CH$_{2}$OH on CO/Ir(111) at a precoverage of 7.8 CO/nm², surface cell area 1.03 nm² / RPBE//rev-vdW-DF2 (remark: the same calculation in rev-vdW-DF2 missed its lab check on clean surfaces; the layer rearranges into a higher form than its reference, and a lower one may exist) / formation energy (against CH4(g), H2O(g) and H2(g)) 2.43 eV / change in adsorption energy from the clean surface (positive if weaker) 0.82 eV
Al(Me-amd)I adsorbed on Al-terminated NiAl(100), Me-amd: N,N'-dimethylacetamidinate / r²SCAN+rVV10//rev-vdW-DF2 (remark: the same calculation in rev-vdW-DF2 missed its lab check; some starts fell apart, so it may be short-lived) / formation energy (against Al(s), CH4(g), NH3(g), HI(g) and H2(g)) -0.21 eV